Simulation summary

* Cd₄HgS₃Se₂ in Imm2: HSE06 calculated minimum direct energy gap 1.417 eV
* mercury zinc selenide HgZn₃Se₄ in P3m1, (112̄0) slab, 4.1 Å slab: HISS calculated minimum direct energy gap 3.520 eV